Computed values

formula & symmetry & method & remark & formation energy per atom [eV atom⁻¹] \\
\hline
ordered Al$_{0.75}$Ga$_{0.25}$P$_{0.25}$As$_{0.25}$Sb$_{0.5}$ & Amm2 & DFT-HSE06 & - & -0.4 \\
GaMg$_{7}$ & P$\bar{6}$m2 & DFT-r2SCAN & - & 0.0 \\
InAlPAs & R3m & SCAN+rVV10 & - & -0.5 \\
CuY$_{2}$O$_{2}$ & I4/mmm & r2SCAN+D3(BJ) & - & -2.5 \\
PbGe$_{3}$Si$_{8}$ & P3m1 & DFT-HSE06 & doubtful: it includes the strain energy of another functional's geometry & 0.1 \\
GaInZrY & P4mm & AM05+SOC & doubtful: it includes the strain energy of another functional's geometry & -0.5 \\
InBP$_{2}$ & R3m & SCAN & doubtful: it includes the strain energy of another functional's geometry & 0.1 \\
NiCu2Pt & P4/mmm & r2SCAN+rVV10 & - & -0.1 \\